{"formula": "Cr2MgO4", "sg": "I41/amd, #141", "case": "+3% biaxial strain in the (001) plane", "xc": "GGA-PBEsol", "net magnetic moment μ [μB/atom]": 0.00}
{"formula": "Mo4NbTaP6", "sg": "Cm, #8", "case": "-4.5% biaxial strain in the (100) plane", "xc": "PET-OMAD-S (machine-learned potential)", "mean atomic volume [Å^3/atom]": 14.0}
{"formula": "Te-I", "case": "+3% biaxial strain in the (0001) plane, other dimensions held", "xc": "DFT-LDA", "total energy per atom referenced to zero strain [meV atom⁻¹]": 11.52, "half-trace of the in-plane stress tensor (compression negative) [GPa]": 1.789}
{"formula": "PbZn2GeO6", "sg": "R3, #146", "xc": "GGA-PBE", "mean atomic volume [Å^3/atom]": 11.4}